orthorhombic titanium indium carbide Ti4In2C in Pnnm, #58 by r²SCAN => modulus of rigidity (G) 57 GPa, modulus of elasticity 146 GPa
tetragonal Cd2GeSiP4 in I-4, #82 by r²SCAN => modulus of rigidity (G) 41 GPa, modulus of elasticity 104 GPa
monoclinic gallium sesquioxide by r²SCAN => modulus of rigidity (G) 80 GPa, modulus of elasticity 208 GPa [experiment: shear modulus = 88 GPa (β, 298 K, Voigt average of measured single-crystal stiffnesses), Young's modulus = 228 GPa (β, single crystal)]
monoclinic BaBOF3 in P2_1/c, #14 by r²SCAN => modulus of rigidity (G) 32 GPa, modulus of elasticity 79 GPa
tetragonal Zr-Pd-Bi compound Zr3Pd4Bi4 in I-42m, #121 by r²SCAN => modulus of rigidity (G) 39 GPa, modulus of elasticity 103 GPa
tetragonal Y2SiSe in I4_1/amd, #141 by r2SCAN+rVV10 => modulus of rigidity (G) 51 GPa, modulus of elasticity 126 GPa
La3NiSn2 in Pnma by r²SCAN => modulus of rigidity (G) 26 GPa, modulus of elasticity 66 GPa
monoclinic rubidium bismuth oxide RbBiO2 in C2/c, #15 by r²SCAN => modulus of rigidity (G) 16 GPa, modulus of elasticity 39 GPa
L10 NiPt in P4/mmm, #123 by r²SCAN => modulus of rigidity (G) 100 GPa, modulus of elasticity 263 GPa
CaTi2O4 in Cmcm by r²SCAN => modulus of rigidity (G) 98 GPa, modulus of elasticity 252 GPa
orthorhombic Er-Ni-Al compound ErNiAl4 in Cmcm, #63 by r²SCAN => modulus of rigidity (G) 67 GPa, modulus of elasticity 166 GPa
orthorhombic potassium copper chloride KCu2Cl3 in Immm, #71 by r2SCAN+rVV10 => modulus of rigidity (G) 11.4 GPa, modulus of elasticity 30.8 GPa